First-principles data

* h-BN on monolayer WSe2, mean line of the regular W atoms inside the monolayer WSe2 in a stack: PBEsol on HSE06+D3(BJ) geometries (remark: one small model of the interface) standard deviation over atoms of the initial-state W 4f shift 0.01 eV